Formula, Space group, System, Functional, Remark, Result
scandium(III) sulfide, #70, "sulfur-site selenium (Se_S) (site 2 of 2), 1 in 24", PET-OMat-S+D3(BJ) (machine-learned potential), -, substitution energy 0.59 eV
Hg2NbF6, P-31m, "(10-10) surface, 4.3 Å film", r2SCAN, -, mean distance to the nearest neighbour 2.093 Å; distance between the film's outermost nuclei 2.741 Å; shortest distance between two atoms 1.907 Å
In2GaSe2S, #156, "neutral selenium-site vacancy (V_Se) (site 3 of 4), 36-atom cell", HSE06+D3(BJ), -, calculated widest gap near the Fermi level 1.175 eV; calculated gap between filled and empty levels 1.175 eV
TiMoAl4, I-4m2, "W substituting for Mo, 1 in 4", r2SCAN, -, substitution energy 0.58 eV
(110)-oriented Y5Ir4In surface, #123, 9.4 Å film, PBEsol, doubtful, density of states within about 0.2 eV of the Fermi level 0.617 states/eV per atom
Ti2Si3, #194, "titanium-site manganese (Mn_Ti), 1 in 16", vdW-DF-C09, -, density of states within about 0.4 eV of the Fermi level 0.576 states/eV per atom; spin polarisation near the Fermi level -0.33 %; net spin moment of the cell 2.299 μB; largest spin moment on one atom 2.267 μB
BeZnS2, Pna21, "(100) surface, 15.5 Å film", SCAN+rVV10, doubtful: it includes the strain energy of another functional's geometry, surface energy 0.68 J/m²
(11-20)-oriented Li4CaSb2 surface, #166, 9.3 Å film, HSE06, -, mean distance to the nearest neighbour 2.784 Å; distance between the film's outermost nuclei 7.367 Å; shortest distance between two atoms 2.671 Å
ordered PtSe1.4Te0.6, #8, "sheet, 2 layers", r2SCAN+D3(BJ), doubtful, electron affinity 5.14 eV
CoCrAs2, #31, -, PBEsol+DMFT, -, largest lasting moment of a d shell in the paramagnet 2.528 μB; largest instantaneous moment of a d shell 2.965 μB
(001)-oriented HfNb2Sb surface, #63, 5.3 Å film, r2SCAN, -, surface energy 1.89 J/m²
Hf2CuGa, Fm-3m, "(110) surface, 9.2 Å film", r2SCAN+D3(BJ)+SOC, -, surface energy 2.15 J/m²